{"compound": "TaMoN2", "space_group": "P3m1", "system": "+1% uniaxial strain along [0001]", "method": "WC", "electronic DOS in a window of about ±0.2 eV centered on the Fermi energy [states/eV per atom]": 0.326}
{"compound": "In2CN", "space_group": "R-3m", "method": "rSCAN", "electronic DOS in a window of about ±0.2 eV centered on the Fermi energy [states/eV per atom]": 0.345}